Calculated properties

Compound	Space group	Functional	Real part ε1 of the complex permittivity for 633 nm light	Imaginary dielectric function ε2(633 nm)
HfSnS2	R-3m	DFT-r2SCAN	-2.5	6.9
CeCoOs	#74	DFT-r2SCAN	0.51	32